Simulation summary

* beta-Si3N4 (P63/m), O on N's site next to interstitial H, on the N site with 3 Si neighbours at a mean 1.74 Å, net spin 0 μB at charge -2 and 1 μB at charge -3, in a metastable form at charge -2: hybrid DFT (HSE06) (remark: it has rearranged away from the named sites; one charge is never the lowest (negative U); the pair isn't bound at some charges; such energies were too low in their lab check) vertical photoionisation energy for electron release from charge state -3 1.50 eV, vertical emission energy for radiative capture of a hole by the defect in charge state -3 4.26 eV
* monoclinic ZrO2 (P21/c, No. 14), lanthanum on the zirconium site neighboring an oxygen vacancy, charge -2, spin 1/2, on the O site with 3 Zr at a mean 2.09 Å, about C1 symmetry, nucleus: Zr with 6 O at 2.05 to 2.35 Å, 3.31 Å from the atom with the most spin: hybrid DFT (HSE06) (remark: hardly checked against measurements for such a metal; much of the isotropic part may be the PAW potential's error; the isotropic part is numerically unsure by about 3 MHz; the orbital term is left out, and may be large; the isotropic part lacks core polarization) isotropic component of the ⁹¹Zr hyperfine tensor 10.4 MHz
* amorphous HfO2 with 6.7 OH per nm², F atom (bonded to C, and to Hf of the surface) of intact adsorbed CF2, coverage 0.84 per nm²: PBEsol ΔSCF on r²SCAN+rVV10 geometries (remark: not checked against measurements; one small patch, and a learned potential made the glass; partly dissociated, with a bond stretched by over 18%; at best metastable, as a reacted form is lower; a bond of the surface opens) F 1s XPS chemical shift referenced to the F atom bonded to C in the free CF2 molecule -5.78 eV
* a-SiO2 with 4.1 surface OH sites per nm², band of the bend of CH bonded to two C and Ru (mixed with the C-C stretch of CH bonded to two C and Ru; the 2nd highest in wavenumber of 4 such; 2 modes per cell) at the reacting site before the step O-H* + O-Ru(C5H5)* → (O)2Ru* + CpH (earlier: RuCp2 binds at O-H and loses Cp as CpH), supercell cross-section 1.5 nm²: r²SCAN+rVV10 (remark: one small patch, and a learned potential made the glass) contrib. of named motion to band 79 %
* amorphous multicomponent oxide with In, Ga and Zn cations in a mole ratio of 1:4:1, Ga atom (bonded to 5 O; 2.55 Å from the defect) at interstitial H (charge +1; as a hydroxyl; nearest metals Zn at 2.5 Å, Ga at 2.6 Å, In at 2.6 Å, Ga at 2.8 Å and Ga at 2.8 Å): DFT (r2SCAN) (remark: not checked against measurements; a learned potential made the glass; includes a lasting rearrangement of the glass; without the cell's charged background, about 0.2 eV higher per unit of positive charge; with the core hole its sign may differ) initial-state contribution to the Ga 1s binding energy shift from the average over Ga atoms in the defect-free film 0.25 eV, Ga 1s binding energy shift without final-state effects, relative to the same atom in the absence of the defect 0.28 eV
* amorphous In-Ga oxide (In:Ga = 1:5), O atom (bonded to 3 Ga; 2.19 Å from the defect) at an O vacancy (charge +2; the missing O was bonded to 3 Ga; nearest metals Ga at 2.0 Å, Ga at 2.0 Å, Ga at 2.3 Å, Ga at 2.8 Å and Ga at 3.0 Å): LAK on r²SCAN geometries (remark: such values missed their lab check; a learned potential made the glass) C_Q(¹⁷O) -4.22 MHz
* hydroxyl-covered α-Al2O3(0001) bearing 5.1 bridging and 5.1 terminal OH per nm², Si atom (in C4H13N2Si; bonded to H and 2 N, and to O of the surface) of the adsorbed product of the step O-H* + SiH(NMe2)3 → O-SiH(NMe2)2* + HNMe2, adsorbed at a surface density of 0.73 × 10¹⁴ per cm²: r²SCAN ΔSCF on r²SCAN+rVV10 geometries (remark: its lab check passed, but had no case like this; the product may have lower forms) EB(Si 2p3/2) (adsorbate-free surface E_vac = 0, calibrated to one experimental line) 106.57 eV
* beta-Ga2O3 (C2/m, No. 12), cadmium on the gallium site, octahedrally coordinated Ga site, q = -1, defect density 1e20 cm⁻³, without phonon-carrier scattering, orientation-averaged: PBEsol (partly with r²SCAN force constants) + T-matrix and Boltzmann transport (remark: the same calculation in r2SCAN missed its lab check on dopants that give free carriers; the defect's scattering is probably a little low) κL at 200 K 21.2 W m⁻¹ K⁻¹, κL at 400 K 10.5 W m⁻¹ K⁻¹, κL at 600 K 7.11 W m⁻¹ K⁻¹